Crystal; Symmetry; Functional; Remark; Fe2PtPdNi8–Co2PtPdNi8 mixing energy (Pm endmembers as reference) [meV atom⁻¹]
FeCoPtPdNi8; Pm, monoclinic; revPBE; doubtful: it includes the strain energy of another functional's geometry; -0.195